First-principles data

formula & symmetry & functional & result \\
\hline
C$_{16}$H$_{13}$N$_{3}$S & No. 2 & r²SCAN+rVV10 & mean Bader charge on carbon atoms 0.14 e; mean Bader charge on hydrogen atoms 0.12 e; mean Bader charge on nitrogen atoms -1.30 e; mean Bader charge on sulfur atoms 0.09 e \\
La3Co2Ge4 & C2/m & DFT-r2SCAN & net magnetization 0.00 μB/atom \\